Simulation summary

1. NbCo2Al3 [P4/mmm, #123]: LDA (remark: doubtful: it includes the strain energy of another functional's geometry) formation energy from the elements -0.54 eV atom⁻¹
2. Hf4FePt [P4/mcc, #124]: PBEsol compression modulus 147 GPa
3. Sr3CaAu2P2 [Cm, #8]: r2SCAN cell volume per atom 30.6 Å³ per atom
4. Cs2MgBr4 [I4/mmm, #139]: HSE06 cell volume per atom 37.6 Å³ per atom
5. ZrMnZnCu3 [R3m, #160]: HSEsol calculated electronic band gap 0.00 eV
6. Ca2W2N5 [C2/m]: PET-OMat-S (machine-learned potential) cell volume per atom 14.9 Å³ per atom
7. Ga3Al2PSb4 [R3m, #160]: SevenNet-l3i5 (machine-learned potential) compression modulus 46 GPa
8. SrAg4Ge2 [Cmmm], (100) surface, 8.8 Å film: HSE06 workfunction 3.68 eV
9. NbWGe2Si2 [P4mm, #99], neutral Ge vacancy (next to 4 Ge, 1 Nb, 1 Si and 4 W), simulation box of 24 atoms: HISS density of electronic states g(E) within roughly 0.4 eV on either side of the Fermi level 0.295 states/eV per atom
10. BaAu3Bi3 [P63/m], neutral Ba-on-Bi antisite, 28-atom cell, from the pure elements: r²SCAN+D3(BJ)-ATM (remark: doubtful: it includes the strain energy of another functional's geometry) formation enthalpy -2.01 eV
11. Al2Fe25 [I4/mmm], middle pair: PBEsol (remark: doubtful: the cells may differ in a second way, such as a distortion that only some of them made, so their differences needn't come from the stated change) pair interaction energy (negative = attractive) -0.017 eV
12. W3SnS7Se [P3m1], neutral S vacancy (site 3 of 7), 36-atom cell: r²SCAN+rVV10 (remark: doubtful: the cells may differ in a second way, such as a distortion that only some of them made, so their differences needn't come from the stated change) avg. 1NN radial relaxation around the defect (+ outward, − inward) -0.050 Å, max. displacement of host atoms 1.783 Å
13. (110) C1b NiMnSb surface, 6.2 Å thick film: PBEsol workfunction 4.52 eV
14. (001) YAu3 surface [Pmmn, #59], 15.3 Å thick film: MVS density of electronic states g(E) within roughly 0.2 eV on either side of the Fermi level 0.514 states/eV per atom
15. (010) Mo2C surface [Pnnm, #58], 7.8 Å thick film: r2SCAN mean nearest-neighbour distance 2.073 Å, slab thickness between the outermost nuclei 6.394 Å, minimum interatomic distance 2.018 Å
16. Ba3ScTi2O9 [P-3m1, #164]: PBEsol formation energy from the elements -3.13 eV atom⁻¹
17. Sr4CaO5 [I4/m], Y substituting for Ca, 1 in 4: PBEsol substitutional energy -0.05 eV
18. V2Ru3Ir3 [P-6m2, #187], Cu substituting for Ir, 1 in every 9 substituted: r2SCAN substitutional energy 1.10 eV
19. BaSbAs [P3m1], (11-20) surface, 7.2 Å film: r2SCAN mean nearest-neighbour distance 2.928 Å, slab thickness between the outermost nuclei 4.710 Å, minimum interatomic distance 2.628 Å
20. Mg2AgGaS4 [I-42m, #121]: HSE06 cell volume per atom 22.1 Å³ per atom
21. ZrFeGa5 [P4/mmm]: HSEsol density of electronic states g(E) within roughly 0.4 eV on either side of the Fermi level 0.284 states/eV per atom
22. Ti2MnPd9 [P4/mmm], neutral Mn vacancy, 48-atom cell: PBEsol density of electronic states g(E) within roughly 0.4 eV on either side of the Fermi level 0.653 states/eV per atom, spin polarisation in the vicinity of the Fermi level 9.66 %, net spin magnetic moment per cell 12.26 Bohr magnetons, largest local magnetic moment (spin contribution) 3.946 Bohr magnetons
23. Ga2TeS [Cm], Hg substituting for Ga (site 1 of 6), 1 in 18: PBEsol+D3 (remark: doubtful: it includes the strain energy of another functional's geometry) substitutional energy 1.29 eV
24. GaAl5As2Sb4 [P3m1, #156], neutral As vacancy (site 2 of 2), 48-atom cell, chemical potentials of the pure elements: PET-OMat-S (machine-learned potential) formation enthalpy 3.70 eV